First-principles data

Within DFT (r2SCAN), HfZr2Pd4P4 [Pm, #6] (remark: metallic, and in good metals electrons carry most of the heat) is found to have a Pugh's ductility index (B/G) of 2.21, a longitudinal speed of sound of 5.40 km s⁻¹, a transverse elastic wave velocity vt of 2.87 km s⁻¹, an average speed of sound of 3.21 km s⁻¹, a ΘD of 373 K and a minimum lattice thermal conductivity of 0.95 W/(m K).

Within DFT (r2SCAN), Sr2Pd3Cu [R-3m, #166] (remark: metallic, and in good metals electrons carry most of the heat) is found to have a Pugh's ductility index (B/G) of 2.53, a longitudinal speed of sound of 4.04 km s⁻¹, a transverse elastic wave velocity vt of 2.06 km s⁻¹, an average speed of sound of 2.31 km s⁻¹, a ΘD of 254 K and a minimum lattice thermal conductivity of 0.62 W/(m K).